| Crystal | Symmetry | lab value | Method | net magnetization [Bohr magnetons per atom] |
|---|---|---|---|---|
| Mg$_{11}$Zn$_{24}$SnO$_{36}$ | Fmm2 | - | r2SCANh | 0.00 |
| VCr$_2$C$_2$ | Cmcm | - | r2SCAN+rVV10 | 0.00 |
| Na2O2 | P-62m | - | r2SCAN+rVV10 | 0.00 |
| L21 Co$_2$CrIn | - | saturation moment per atom = 0.295 μB (at 4.2 or 5 K) | DFT (r2SCAN) | 0.00 |
| LiY$_{27}$B$_{53}$ | P$\bar{6}$m2 | - | DFT (PBEsol) | 0.00 |
| YCu$_2$Te$_3$ | C2/m | - | hybrid DFT (HSE06) | 0.00 |
| BePbP$_2$ | I$\bar{4}$2d | - | r2SCAN+rVV10 | 0.00 |
| Zr$_2$TiN | Immm | - | DFT (r2SCAN) | 0.00 |